Simulation summary

Calculations on GaInMgO4 (R3m, No. 160) with r2SCAN shifted to the HSE06 gap yield a refractive index at long wavelengths of 1.85, an electronic permittivity of 3.44, a refractive index at 589 nm of 1.89, a birefringence at long wavelengths of 0.030, a birefringence at 589 nm of 0.028 and a Abbe number of 33. With r2SCAN+rVV10 shifted to the HSE06 gap, we obtain for Hg3SiSe2F6 (P-3m1, No. 164) a refractive index at long wavelengths of 2.11, an electronic permittivity of 4.43, a refractive index at 589 nm of 2.20, a birefringence at long wavelengths of 0.103, a birefringence at 589 nm of 0.116 and a Abbe number of 17. Calculations on KTi2V3O12 (R-3c) with r2SCAN shifted to the HSE06 gap yield a refractive index at long wavelengths of 2.09, an electronic permittivity of 4.36, a refractive index at 589 nm of 2.18, a birefringence at long wavelengths of 0.014, a birefringence at 589 nm of 0.012 and a Abbe number of 15. Calculations on Ga2AuCl8 (C2/m, No. 12) with r2SCAN+rVV10 shifted to the HSE06 gap yield a refractive index at long wavelengths of 1.84, an electronic permittivity of 3.40, a refractive index at 589 nm of 1.88, a birefringence at long wavelengths of 0.188, a birefringence at 589 nm of 0.241 and an onset of direct absorption at 1 per μm of 1.86 eV. Calculations on C12H20N2O2 (P-1, No. 2) with r2SCAN+rVV10 shifted to the HSE06 gap yield a refractive index at long wavelengths of 1.68, an electronic permittivity of 2.84, a refractive index at 589 nm of 1.74, a birefringence at long wavelengths of 0.324, a birefringence at 589 nm of 0.416 and a Abbe number of 13. In the lab, Te (P3121) shows a refractive index of 4.8 (single crystal, at 10600 nm, light polarisation listed as parallel, [100] acoustic wave) and a size of the birefringence of 1.45 (single crystal). In the lab, Te (trigonal, P3121) shows an electronic permittivity of 23 (in the basal plane). Calculations on Te (P6_3mc, No. 186) with r2SCAN shifted to the HSE06 gap + spin-orbit coupling yield a refractive index at long wavelengths of 7.07, an electronic permittivity of 50.0, a refractive index at 589 nm of 4.06, a birefringence at long wavelengths of 0.577, a birefringence at 589 nm of 1.237 and an onset of direct absorption at 1 per μm of 0.33 eV. Calculations on AuFrH3 (I4/mmm, No. 139) with r2SCAN shifted to the HSE06 gap yield a refractive index at long wavelengths of 2.00, an electronic permittivity of 4.01, a refractive index at 589 nm of 2.09, a birefringence at long wavelengths of 0.094, a birefringence at 589 nm of 0.126 and a Abbe number of 14. Calculations on CsKNa2I4 (P2/m) with r2SCAN+rVV10 shifted to the HSE06 gap yield a refractive index at long wavelengths of 1.78, an electronic permittivity of 3.18, a refractive index at 589 nm of 1.83, a birefringence at long wavelengths of 0.012, a birefringence at 589 nm of 0.013 and a Abbe number of 25. With r2SCAN shifted to the HSE06 gap, we obtain for Ca2OClF (C2/m, No. 12) a refractive index at long wavelengths of 1.66, an electronic permittivity of 2.76, a refractive index at 589 nm of 1.68, a birefringence at long wavelengths of 0.047, a birefringence at 589 nm of 0.049 and a Abbe number of 47. Calculations on SnRbSb (R3m, No. 160) with r2SCAN+rVV10 shifted to the HSE06 gap yield a refractive index at long wavelengths of 3.16, an electronic permittivity of 10.0, a refractive index at 589 nm of 4.03, a birefringence at long wavelengths of 0.496, a birefringence at 589 nm of 1.364 and an onset of direct absorption at 1 per μm of 1.36 eV. With r2SCAN+rVV10 shifted to the HSE06 gap, we obtain for Pu2NI3 (C2/m, No. 12) a refractive index at long wavelengths of 2.59, an electronic permittivity of 6.73, a refractive index at 589 nm of 2.50, a birefringence at long wavelengths of 0.225, a birefringence at 589 nm of 0.286 and an onset of direct absorption at 1 per μm of 1.40 eV. Calculations on NdCsO2 (P6_3/mmc, No. 194) with r2SCAN shifted to the HSE06 gap yield a refractive index at long wavelengths of 1.93, an electronic permittivity of 3.74, a refractive index at 589 nm of 1.97, a birefringence at long wavelengths of 0.061, a birefringence at 589 nm of 0.063 and a Abbe number of 33.